Simulation summary

Compound, Symmetry, Case, Method, Result, measured
orthorhombic HoTaN2, Pnma, -, r2SCAN meta-GGA, density ρ 12.55 g cm⁻³; E_compound − E_competing phases 18 meV per atom; electronic density of states at the Fermi level N(E_F) 0.10 per eV per atom, -
trigonal GdZnAlGe2, P3m1, -, r2SCAN+rVV10, density ρ 6.40 g cm⁻³; E_compound − E_competing phases -24 meV per atom; E_coh per atom 4.08 eV/atom; electronic density of states at the Fermi level N(E_F) 0.13 per eV per atom, -
PrVO4, P21/c, -, r2SCAN meta-GGA, density ρ 5.20 g cm⁻³; E_compound − E_competing phases 22 meV per atom, "PrVO4 (I41/amd): density = 4820 kg/m³, or 4.82 g/cm³"
tetragonal Pd5AgTe, P4/mmm, -, r2SCAN meta-GGA, density ρ 10.61 g cm⁻³; E_compound − E_competing phases 3 meV per atom; E_coh per atom 3.85 eV/atom; electronic density of states at the Fermi level N(E_F) 0.38 per eV per atom, -
tetragonal CsCd4As3, P4/mmm, -, r2SCAN meta-GGA, density ρ 5.97 g cm⁻³; E_compound − E_competing phases -14 meV per atom; E_coh per atom 2.06 eV/atom, -
tetragonal ErAgAs2, P4/nmm, -, r2SCAN+rVV10, density ρ 8.94 g cm⁻³; E_compound − E_competing phases 40 meV per atom; electronic density of states at the Fermi level N(E_F) 0.19 per eV per atom, -
BiAsS3, Pnma, -, r2SCAN+rVV10, density ρ 5.09 g cm⁻³; E_compound − E_competing phases 45 meV per atom; E_coh per atom 3.24 eV/atom, -
MgPdF6, R-3, -, r2SCAN+rVV10, density ρ 4.38 g cm⁻³; E_compound − E_competing phases -68 meV per atom; E_coh per atom 3.84 eV/atom, "density = 4.21 g/cm³ (LiSbF6 type, X-ray)"
tetragonal Ba2NiScPO3, P4/nmm, without spin polarization, r2SCAN meta-GGA, density ρ 5.51 g cm⁻³; E_coh per atom 5.67 eV/atom; electronic density of states at the Fermi level N(E_F) 0.183 per eV per atom, -
monoclinic Ag3BiTe4, C2/m, -, r2SCAN+rVV10, density ρ 7.96 g cm⁻³; E_compound − E_competing phases 42 meV per atom; E_coh per atom 2.85 eV/atom; electronic density of states at the Fermi level N(E_F) 0.38 per eV per atom, -
ordered inverse spinel Zn2SnO4, P4322, -, r2SCAN meta-GGA, density ρ 6.42 g cm⁻³; E_compound − E_competing phases 8 meV per atom; E_coh per atom 4.24 eV/atom, "Zn2SnO4 (spinel, Fd-3m): density = 6.393 g/cm³ (X-ray density)"
tetragonal Zr3Zn, I4/mmm, -, DFT (PBEsol), density ρ 7.11 g cm⁻³; E_compound − E_competing phases 12 meV per atom; electronic density of states at the Fermi level N(E_F) 0.55 per eV per atom, -
Cu3Ta14S24, P1, -, r2SCAN+rVV10, density ρ 7.98 g cm⁻³; E_compound − E_competing phases -5 meV per atom; E_coh per atom 6.13 eV/atom; electronic density of states at the Fermi level N(E_F) 0.23 per eV per atom, -
Ca2ScTaO6, P21/c, -, DFT (PBEsol), density ρ 5.54 g cm⁻³; E_compound − E_competing phases -27 meV per atom, -
orthorhombic Y2CuGe3, Fmmm, -, r2SCAN+rVV10, density ρ 6.48 g cm⁻³; E_compound − E_competing phases 15 meV per atom; E_coh per atom 4.92 eV/atom; electronic density of states at the Fermi level N(E_F) 0.26 per eV per atom, -
orthorhombic Sr3CdO4, Cmmm, -, r2SCAN+rVV10, density ρ 5.75 g cm⁻³; E_compound − E_competing phases 30 meV per atom; E_coh per atom 4.90 eV/atom, -
Sc3Sn7, Cmmm, -, r2SCAN meta-GGA, density ρ 6.76 g cm⁻³; E_compound − E_competing phases 44 meV per atom; E_coh per atom 3.87 eV/atom; electronic density of states at the Fermi level N(E_F) 0.36 per eV per atom, -
tetragonal BaTi2Ir2, I4/mmm, -, r2SCAN meta-GGA, density ρ 9.65 g cm⁻³; E_compound − E_competing phases 150 meV per atom; E_coh per atom 5.75 eV/atom; electronic density of states at the Fermi level N(E_F) 0.88 per eV per atom, -
hexagonal BaNbS3, P63/mmc, -, r2SCAN+rVV10, density ρ 4.66 g cm⁻³; E_compound − E_competing phases 3 meV per atom; E_coh per atom 5.41 eV/atom; electronic density of states at the Fermi level N(E_F) 0.26 per eV per atom, -
hexagonal Hf36ZnSi17C18, P-6m2, -, r2SCAN meta-GGA, density ρ 10.69 g cm⁻³; E_compound − E_competing phases 121 meV per atom; E_coh per atom 7.05 eV/atom; electronic density of states at the Fermi level N(E_F) 0.37 per eV per atom, -
hexagonal Y5Ge3, P63/mcm, -, revTPSS, density ρ 5.57 g cm⁻³; electronic density of states at the Fermi level N(E_F) 0.52 per eV per atom, density = 5.4 g/cm³ (hexagonal)
cubic ScSn3, Pm-3m, without spin polarization, r2SCAN+rVV10, density ρ 6.96 g cm⁻³; E_coh per atom 3.92 eV/atom; electronic density of states at the Fermi level N(E_F) 0.612 per eV per atom, -
monoclinic InNbO4, P2/c, -, r2SCAN+rVV10, density ρ 6.27 g cm⁻³; E_compound − E_competing phases -58 meV per atom; E_coh per atom 6.03 eV/atom, -
Cu2SiTe3, Cc, -, r2SCAN meta-GGA, density ρ 5.73 g cm⁻³; E_compound − E_competing phases 23 meV per atom; E_coh per atom 3.32 eV/atom, Cu2SiTe3 (cubic): density = 5.47 g/cm³ (possibly tetragonal)